Task: estimate the B3LYP-D4/C-PCM with no outer waters result for aqueous [V(H2O)6]²⁺ (octahedral, quartet).
Answer: V–OH₂ distance 2.156 angstrom